## MnSnSbO6 (No. 15)
r2SCAN+U results
conduction-band density-of-states effective mass: 1.5 m_0
effective density of states at the conduction band edge at 300 K: 4.7e+19 per cm³
energy separation to the next conduction band of the same spin: 0.51 eV
opposite-spin CB edge relative to the overall CB minimum: 1.97 eV
hole effective mass: 2.0 m_0
mh* (DOS): 1.6 m_0

## Fe2Pt5 (C2/c)
r2SCAN results
spontaneous magnetization: 0.96 T
spin polarization at the Fermi level: -57 %

## Rb2CoFeS4 (Fddd)
r2SCAN+rVV10 results
formation energy per atom: -0.9 eV/atom

## FeNi5Al2 (No. 55)
r2SCAN results
density of states at the Fermi energy: 0.45 per eV per atom

## Ba3Zn6Si4TeO20 (C2/m)
r2SCAN results
46 component of the elastic stiffness tensor in Voigt notation: 4.4 GPa

## ZrFe4Ga8 (No. 139)
r2SCAN results
minimum Fe–Ga interatomic distance: 2.51 Å
minimum Zr–Ga interatomic distance: 2.90 Å

## La2ScRhPd2Sn3 (No. 38)
r2SCAN results
CIELAB lightness: 77
CIE 1976 a* coordinate: -1
CIELAB b*: 0.00
CIE 1976 a,b chroma: 1

## Co3Ru (No. 187)
r2SCAN results
real permittivity ε′ at 633 nm: -18
imaginary part of the dielectric constant at a wavelength of 633 nm: 42

## Rb2WClF6 (P1)
r2SCAN+U results
magnetic moment: 0.1 μB per atom

## La3IrZn (No. 69)
r2SCAN results
abs. cross section per particle volume (small sphere in water, 400–700 nm): 17 μm²/μm³
abs. cross section per particle volume (small sphere in water, 700–1350 nm): 4.1 μm²/μm³

## Zr3MnGa3 (C2/m)
r2SCAN results
mean Zr Bader volume: 16.5 Å³
mean Mn Bader volume: 15.8 Å³
mean Ga Bader volume: 21.5 Å³

## Gd3WO6(BO3) (No. 173)
r2SCAN results
electric field gradient Vzz at Gd: -15.2 ×10²¹ V/m²
(Vxx − Vyy)/Vzz at the Gd site: 0.31
Gd quadrupolar coupling magnitude: 467 MHz
position of the highest-frequency peak in the gadolinium NQR spectrum: 237 MHz
electric field gradient Vzz at W: -26.1 ×10²¹ V/m²
(Vxx − Vyy)/Vzz at the W site: 0.00

## LiBi2TaS6 (R3)
r2SCAN results
computed smallest valence-to-conduction band separation at the same k-point: 1.50 eV
computed fundamental gap including spin–orbit effects: 1.14 eV

## C7H3Li2NO4 (No. 15)
r2SCAN results
band gap Eg neglecting spin-orbit coupling (r2SCAN): 3.48 eV

## Ca2Au3Ga (Cm)
r2SCAN results
DOS at the Fermi level (SOC included): 0.53 per eV per atom

## Sr3AuN (No. 221)
r2SCAN+rVV10 results
shear modulus: 25.4 GPa
Young modulus: 64.6 GPa
Poisson's coefficient ν: 0.27
theoretical density: 5.82 g/cm^3
inverse volume compressibility: 47.2 GPa
A^U: 0.57